DFT results

Compound & Case & Functional & Remark & Result \\
\hline
4H-polytype SiC(0001) with every topmost Si atom bearing one OH & ordered monolayer of the aminosilane C10H12F5NSi (O-H* + R-SiMe2(NMe2) → O-SiMe2R* + HNMe2, R = pentafluorophenyl), molecules packed at 2.04 per nm², 1 to a cell & rev-vdW-DF2 & not checked against measurements; on the hexagonally stacked one of this polytype's two terraces & monolayer formation energy per molecule from the uncoated substrate and the vapor (negative values favorable) -0.22 eV; areal reaction energy ΔE/A (uncoated surface and gas as reference, ΔE < 0 favorable) -0.5 eV/nm² \\
(111) face of bare platinum & ordered monolayer of the phosphonic acid C12H24F3O3P (R-PO(OH)2 → RPO3H* + ½ H2, R = 12,12,12-trifluorododecyl), molecules packed at 5 per nm², 1 to a cell & optB88-vdW on rev-vdW-DF2 geometries & not checked against measurements; includes a rearrangement of the surface & monolayer formation energy per molecule from the uncoated substrate and the vapor (negative values favorable) -2.30 eV \\
uncoated TiC(100) substrate & ordered monolayer of the amine C12H27N (R-NH2 → RNH2*, R = dodecyl), molecules packed at 5.36 per nm², 1 to a cell & rev-vdW-DF2 & not checked against measurements & monolayer formation energy per molecule from the uncoated substrate and the vapor (negative values favorable) -1.68 eV; areal reaction energy ΔE/A (uncoated surface and gas as reference, ΔE < 0 favorable) -9.0 eV/nm²; work function Φ of the uncoated substrate 4.66 eV \\
H-terminated diamond(111), with one H on each top C atom & ordered monolayer of the alkyne C20H38 (C-H* + R-C≡CH → C-CH=CHR*, R = octadecyl), molecules packed at 5.21 per nm², 2 to a cell & optB88-vdW on rev-vdW-DF2 geometries & not checked against measurements & monolayer formation energy per molecule from the uncoated substrate and the vapor (negative values favorable) -3.33 eV \\
bare β-Ga2O3(010) & ordered monolayer of the alcohol C12H26O (R-OH → RO* + H*, R = dodecyl, H* on a surface anion), 4.37 molecules per nm², 3 per cell & optB88-vdW on rev-vdW-DF2 geometries & not checked against measurements; the uncoated surface has a lower, rebuilt form & monolayer formation energy per molecule from the uncoated substrate and the vapor (negative values favorable) -3.14 eV \\
(111) face of bare rhodium & ordered monolayer of the carboxylic acid C5H10O2 (R-COOH → RCOO* + ½ H2, R = butyl), molecules packed at 5.36 per nm², 1 to a cell & optB88-vdW on rev-vdW-DF2 geometries & not checked against measurements & monolayer formation energy per molecule from the uncoated substrate and the vapor (negative values favorable) -1.33 eV \\
bare Ni(111) & ordered monolayer of the amine C8H19N (R-NH2 → RNH2*, R = octyl), 5.5 molecules per nm², 2 per cell & optB88-vdW on rev-vdW-DF2 geometries & not checked against measurements; not every molecule is bonded to the surface & monolayer formation energy per molecule from the uncoated substrate and the vapor (negative values favorable) -1.68 eV \\
(110) face of bare tantalum & ordered monolayer of the thiol C7H8S (R-SH → RS* + ½ H2, R = benzyl), molecules packed at 5.21 per nm², 2 to a cell & BEEF-vdW on rev-vdW-DF2 geometries & not checked against measurements & monolayer formation energy per molecule from the uncoated substrate and the vapor (negative values favorable) -2.23 eV; work function Φ of the uncoated substrate 5.01 eV \\
(0001) surface of β-Si$_{3}$N$_{4}$ with OH and NH coverages of 6.0 and 6.0 nm⁻² & ordered monolayer of the silanetriol C12H25F3O3Si (O-H* + R-Si(OH)3 → O-Si(OH)2R* + H2O, R = 12,12,12-trifluorododecyl), molecules packed at 4 per nm², 2 to a cell & r²SCAN+rVV10 on rev-vdW-DF2 geometries & not checked against measurements; the silanes aren't cross-linked; the uncoated surface has a lower, rebuilt form & monolayer formation energy per molecule from the uncoated substrate and the vapor (negative values favorable) -1.20 eV \\
(111) face of bare gold & ordered monolayer of the alkyne C14H26 (R-C≡CH → RCC* + ½ H2, R = dodecyl), molecules packed at 5.49 per nm², 2 to a cell & BEEF-vdW on rev-vdW-DF2 geometries & not checked against measurements; without the herringbone reconstruction & monolayer formation energy per molecule from the uncoated substrate and the vapor (negative values favorable) -0.07 eV; work function Φ of the uncoated substrate 5.37 eV \\
adsorbate-free monoclinic ZrO$_{2}$($\bar{1}$11) surface & ordered monolayer of the amine C6H7N (R-NH2 → RNH2*, R = phenyl), molecules packed at 4.51 per nm², 2 to a cell & rev-vdW-DF2 & not checked against measurements & monolayer formation energy per molecule from the uncoated substrate and the vapor (negative values favorable) -1.19 eV; areal reaction energy ΔE/A (uncoated surface and gas as reference, ΔE < 0 favorable) -5.4 eV/nm² \\
bare θ-TaN(0001), ending in Ta & ordered monolayer of the carboxylic acid C13H26O2 (R-COOH → RCOO* + ½ H2, R = dodecyl), 3.84 molecules per nm², 2 per cell & BEEF-vdW on rev-vdW-DF2 geometries & not checked against measurements; the uncoated surface has a lower, rebuilt form; a carboxylate has bent over, and binds through its carbon too & monolayer formation energy per molecule from the uncoated substrate and the vapor (negative values favorable) -3.43 eV \\
uncoated AlN(10$\bar{1}$0) substrate & ordered monolayer of the sulfonic acid C6H6O3S (R-SO3H → RSO3* + H*, R = phenyl, H* on a surface anion), molecules packed at 2.59 per nm², 2 to a cell & optB88-vdW on rev-vdW-DF2 geometries & not checked against measurements & monolayer formation energy per molecule from the uncoated substrate and the vapor (negative values favorable) -5.39 eV \\
(110) face of bare tungsten & ordered monolayer of the carboxylic acid C7H5F9O2 (R-COOH → RCOO* + ½ H2, R = 1H,1H,2H,2H-perfluorohexyl), molecules packed at 2.83 per nm², 1 to a cell & optB88-vdW on rev-vdW-DF2 geometries & not checked against measurements; a carboxylate has bent over, and binds through its carbon too & monolayer formation energy per molecule from the uncoated substrate and the vapor (negative values favorable) -2.82 eV \\
clean rutile SnO$_{2}$(110) & ordered monolayer of the sulfonic acid C18H38O3S (R-SO3H → RSO3* + H*, R = octadecyl, H* on a surface anion), molecules packed at 2.33 per nm², 1 to a cell & rev-vdW-DF2 & not checked against measurements; sensitive to the slab's thickness & monolayer formation energy per molecule from the uncoated substrate and the vapor (negative values favorable) -4.30 eV; areal reaction energy ΔE/A (uncoated surface and gas as reference, ΔE < 0 favorable) -10.0 eV/nm² \\
bare NiAl(110) & ordered monolayer of the thiol C10H5F17S (R-SH → RS* + ½ H2, R = 1H,1H,2H,2H-perfluorodecyl), 2.89 molecules per nm², 1 per cell & rev-vdW-DF2 & not checked against measurements & monolayer formation energy per molecule from the uncoated substrate and the vapor (negative values favorable) -1.73 eV; areal reaction energy ΔE/A (uncoated surface and gas as reference, ΔE < 0 favorable) -5.0 eV/nm²; work function Φ of the uncoated substrate 4.92 eV \\